DFT results

Y2NiZnSi2 (Pmm2), at 10 gigapascals
functional: r²SCAN
remark: doubtful: the cell's symmetry or starting geometry may have kept it from a lower structure
longest Zn–neighbour distance in the first coordination sphere: 2.354 angstrom
relative volume change: -9.660 %

ordered Zn0.5Hg0.5S (Pmn21), ε_biax = +1.5% in the (001) plane
functional: HSE
longest Zn–neighbour distance in the first coordination sphere: 2.420 angstrom

Mg2ZnO3 (Cc), ε_biax = -1.2% in the (001) plane
functional: r²SCAN
longest Zn–neighbour distance in the first coordination sphere: 1.981 angstrom
lattice strain perpendicular to the (001) planes: 0.801 %

Hg2MnZnS2Se2 (P1), ε_biax = +3% in the (001) plane
functional: r²SCAN
longest Zn–neighbour distance in the first coordination sphere: 2.516 angstrom
lattice strain perpendicular to the (001) planes: -2.482 %

CsZnI3 (Cmc21), at 6 gigapascals
functional: r²SCAN
longest Zn–neighbour distance in the first coordination sphere: 2.574 angstrom
relative volume change: -25.08 %

ordered Cd0.4Zn0.6O (Cm), +2.4% uniaxial strain parallel to [100]
functional: HSE
longest Zn–neighbour distance in the first coordination sphere: 2.006 angstrom
strain averaged over the two transverse directions: -0.843 %

Mg4ZnCdS6 (C2/m), at 20 gigapascals
functional: r²SCAN
longest Zn–neighbour distance in the first coordination sphere: 2.449 angstrom
relative volume change: -15.66 %

Hg3Zn3Se4Te2 (Cm), at 0.5 GPa
functional: r²SCAN
longest Zn–neighbour distance in the first coordination sphere: 2.652 angstrom
relative volume change: -0.935 %